DFT results

compound  symmetry  system  functional  remark  segregation energy E_fault − E_bulk for the lowest site near the fault's middle [eV]
SiC  P6_3mc, hexagonal  interstitial helium atom at a (0001) single Shockley fault (1SSF) with (4,2) stacking, polytype 6H, Zhdanov numbers along the outward normal of the Si face, net charge 0  DFT (r2SCAN)  not checked against measurements  0.000